{"compound": "elpasolite cesium lithium yttrium chloride", "method": "GGA-PBE", "remark": "without LO-TO splitting", "highest-frequency Γ mode without LO–TO splitting [cm^-1]": 267}
{"compound": "Cs2BaSnI6", "space_group": "#83", "method": "GW (G₀W₀@PBE)", "theoretical minimum direct band gap [eV]": 2.723}
{"compound": "L12 Fe3Pd", "space_group": "Pm-3m", "method": "r2SCAN+rVV10", "magnetic moment [μB per atom]": 2.2}
{"compound": "Ti3NbSi8", "space_group": "#38", "method": "DFT-LDA", "E_form [eV atom⁻¹]": -0.6}
{"compound": "PtNi2CuAl2", "space_group": "#99", "method": "PET-OMat-S (machine-learned potential)", "B_0 [GPa]": 167}
{"compound": "B2 MnAu", "method": "PET-OMat-S (machine-learned potential)", "volume [A^3/atom]": 17}
{"compound": "Ce2RuAlO6", "space_group": "P4/mmm", "method": "GGA-PBEsol", "lattice parameter a [Å]": 5.400, "lattice constant c [Å]": 3.821, "mass density [g/cm³]": 7.516, "average nearest-neighbor distance [Å]": 2.034}
{"compound": "Ti2CrN3", "space_group": "#71", "system": "under biaxial strain of +1.6% in the (001) plane", "method": "GGA-PBEsol", "DOS within ~0.2 eV of E_F [states/eV per atom]": 0.393, "spin polarization near E_F [%]": -16.44, "highest spin moment of any atom [μ_B]": 2.013, "strain energy E_s [meV/atom]": 7.384, "average in-plane stress (tensile positive) [GPa]": 8.677}